SevenNet-0+D3(BJ) (machine-learned potential) gives the F<sub>O</sub> defect (next to 1 Si) in sillimanite (Al<sub>2</sub>SiO<sub>5</sub>) (substitution level 1/20) a substitution energy of 1.9 eV.

SevenNet-0 (machine-learned potential) gives the Al<sub>Si</sub> defect (site 2 of 3) in 6H-silicon carbide (P6<sub>3</sub>mc, no. 186) (substitution level 1/24) a substitution energy of 0.8 eV.

DFT (LDA) predicts that the As<sub>Ge</sub> defect (site 6 of 6) in ordered Sn<sub>0.4</sub>Ge<sub>0.6</sub> (Cm, no. 8) (substitution level 1/18) (remark: doubtful: it includes the strain energy of another functional's geometry) has a substitution energy of 0.4 eV.

MACE-MPA-0 (machine-learned potential) predicts that the Ta<sub>V</sub> defect in VRu<sub>2</sub>Fe (Fm-3m, no. 225) (substitution level 1/8) has a substitution energy of -0.1 eV.

WC predicts that the Cl<sub>Se</sub> defect (site 1 of 3) in Mg<sub>6</sub>S<sub>2</sub>Se<sub>3</sub>Te (P3m1, no. 156) (substitution level 1/12) (remark: doubtful: it includes the strain energy of another functional's geometry) has a substitution energy of 1.0 eV.

DFT-r2SCAN gives the B<sub>Ge</sub> defect in ordered Sn<sub>0.5</sub>Ge<sub>0.5</sub> (P4/nmm, no. 129) (substitution level 1/16) (remark: doubtful: it includes the strain energy of another functional's geometry) a substitution energy of 1.2 eV.

DFT-PBEsol gives the Hg<sub>Li</sub> defect in LiBGeO<sub>4</sub> (I-4, no. 82) (biaxial ε<sub>∥</sub> = -1.2% on (001), doping level 1/8) a substitution energy of 6.3 eV.

DFT-PBE gives the Cu<sub>Be</sub> defect in BeZnO<sub>2</sub> (P3m1, no. 156) (substitution level 1/9) a substitution energy of 4.4 eV.

DFT-r2SCAN predicts that the Li<sub>Na</sub> defect (site 1 of 2) in ordered K<sub>0.2</sub>Na<sub>0.8</sub>Cl (C2/m, no. 12) (substitution level 1/12) has a substitution energy of 0.2 eV.

PET-OMat-S (machine-learned potential) predicts that the Fe<sub>Cu</sub> defect in cubic copper diselenide (substitution level 1/8) has a substitution energy of -0.7 eV.

PET-OMAD-S (machine-learned potential) gives the B<sub>C</sub> defect (next to 6 Zr) in ordered Zr<sub>0.75</sub>Ti<sub>0.25</sub>C (Pm-3m, no. 221) (substitution level 1/16) a substitution energy of 1.5 eV.

DFT-PBE predicts that Bi substituting for Co in CoNi2S4 (I41/amd) (1 in 4) has a substitution energy of 2.3 eV.

PET-OMat-S (machine-learned potential) predicts that the Zr<sub>Bi</sub> defect in Na<sub>3</sub>BiO<sub>4</sub> (P2/c, no. 13) (substitution level 1/4) has a substitution energy of -6.0 eV.

PET-OMat-S (machine-learned potential) predicts that the Se<sub>N</sub> defect (next to 1 In, 3 Sc and 2 Y) in YSc<sub>2</sub>InN<sub>4</sub> (I-4m2, no. 119) (substitution level 1/16) has a substitution energy of 2.5 eV.

DFT-r2SCAN gives the Eu<sub>Sr</sub> defect in SrHfP<sub>2</sub> (R-3m, no. 166) (substitution level 1/7) a substitution energy of -0.4 eV.

DFT-PBEsol gives the C<sub>As</sub> defect (next to 1 Sn and 3 Zn) in zinc tin arsenide (R3m, no. 160) (substitution level 1/14) a substitution energy of 2.7 eV.